crystal & symmetry & case & functional & remark & A(⁹¹Zr) principal value (smallest in magnitude) [MHz] & ⁹¹Zr hyperfine interaction tensor eigenvalue of second-largest magnitude [MHz] & largest-magnitude principal value of the ⁹¹Zr hyperfine tensor [MHz] \\
\hline
monoclinic ZrO$_{2}$ & P2$_{1}$/c & O-site S (SO), charge +1, spin 1/2, on the O site with 3 Zr at a mean 2.09 Å, about C1 symmetry, nucleus: Zr with 6 O at 2.06 to 2.27 Å and 1 S at 2.45 Å, 2.45 Å from the atom with the most spin & HSE06 & this charge is never the stable one; the isotropic part is numerically unsure by about 3 MHz; the isotropic part lacks core polarization & -2.25 & -2.81 & -12.0 \\
hafnium zirconium oxide HfZrO$_{4}$ & Pc & Zr-site Al next to O-site N (AlZr–NO), polar orthorhombic phase, Hf and Zr in alternate (001) planes, charge +1, spin 1/2, on the O site with 1 Hf and 2 Zr at a mean 2.11 Å, about C1 symmetry, nucleus: Zr with 7 O at 2.09 to 2.31 Å, 3.13 Å from the atom with the most spin & HSE06 & the isotropic part is numerically unsure by about 3 MHz; the isotropic part lacks core polarization & -14.2 & -14.3 & -21.3 \\